{"compound": "La4Ir3", "space_group": "No. 166", "method": "DFT (r2SCAN)", "interband ε2 (3 eV)": 15, "interband ε2 (5 eV)": 10}